Calculated properties

BaPbAlBiO6 [F-43m] by DFT-HSE06 (remark: doubtful: the cell and its end members may not have kept one structure) → excess enthalpy over a mechanical mixture of Fm-3m Ba2AlBiO6 and Fm-3m Pb2AlBiO6 -0.081 meV per atom